DFT-PBEsol predicts that a Fe atom occupying a Pd lattice site (FePd) in YPdZn4 (F-43m) (on 1 of 4 sublattice sites) has a DOS near E_F (about ±0.4 eV) of 0.451 states/eV per atom, a spin polarisation in the vicinity of the Fermi level of 11.32 %, a total magnetic moment per cell of 0.871 μB and a largest on-site spin moment of 1.444 μB.
optB88-vdW predicts that RuCo2Cu2Al5 (Amm2) has a DOS near E_F (about ±0.4 eV) of 0.455 states/eV per atom, a spin polarisation in the vicinity of the Fermi level of -9.80 % and a largest on-site spin moment of 0.513 μB.